PdCu₄ in C2/m by DFT-r2SCAN → average Cu-site bond length (12 nearest neighbors) 2.584 angstrom
Cu₃In₂Sn₃ in R-3m, fixed Ag₃In₂Sn₃ cell by DFT-r2SCAN → average Cu-site bond length (12 nearest neighbors) 3.232 angstrom
RhCoNi2Cu2 in Cm by DFT-PBEsol → average Cu-site bond length (12 nearest neighbors) 2.532 angstrom
CrCu5 in C2/m by DFT-r2SCAN → average Cu-site bond length (12 nearest neighbors) 2.578 angstrom
Cu5Co2Ni5 in C2/m by DFT-PBEsol → average Cu-site bond length (12 nearest neighbors) 2.481 angstrom